DFT results

crystal	space group	method	Frohlich constant for electrons	electron polaron stabilization energy [meV]	electron polaron effective mass [mₑ]	average ħω_LO [meV]
SrPt4P6	C2/c, no. 15	r2SCAN	0.151	3.8	0.32	25